First-principles data

formula  space group  system  theory  result
BaYbHf2O6  Pmn21  -  r2SCAN meta-GGA  modulus of rigidity 89 GPa; elastic modulus 226 GPa
TbAlB4  Cmmm  -  r2SCAN meta-GGA  electrical resistivity of a square nanowire 8 nm wide at room temperature (r2SCAN) 17.6 μΩ·cm
cubic ZnHf$_2$Se$_4$  Fd$\bar{3}$m, cubic  -  r2SCAN meta-GGA  lowest of the three principal plasma energies 3.06 eV; intermediate-to-maximum principal plasma frequency ratio 1; flat-surface solar absorptance 60 %; light transmittance τ$_v$ of a layer of thickness 10 nm under daylight illumination 82 %; plasmonic figure of merit −ε′/ε″ at 633 nm 0.00; 633 nm reflectivity 10 %
rhombohedral ZnAlSbTe  R3m, rhombohedral  compare: mixture  LDA against the same mixture relaxed again  ΔE$_{LDA}$ vs. competing-phase mixture 8 meV per atom